First-principles data

Compound	Space group	Functional	Remark	Result
KF2	C2/m	r2SCAN+rVV10	without LO-TO splitting	ω_max(Γ) 474 cm-1
AgCl5Cs2Pb	Ima2	DD-r2SCANH with spin-orbit coupling	-	DD-r²SCANH direct–fundamental gap difference Eg,dir − Eg 0.00 eV
Cu2TiAl	Fm-3m	phonons alone in PBEsol, at 300 K	-	electron mean free path λ (300 K) 7.0 nm
Ga5Pt3Si	P3m1	DFT-r2SCAN	-	total solar absorptance of a smooth, flat surface 25 %; plasmonic quality factor −ε1/ε2 at 532 nm 0.92; optical reflectivity at a wavelength of 532 nm 59 %; T_vis (daylight, 10 nm thick film) 51 %; reflectivity difference ΔR between polarisations at λ = 532 nm 5 points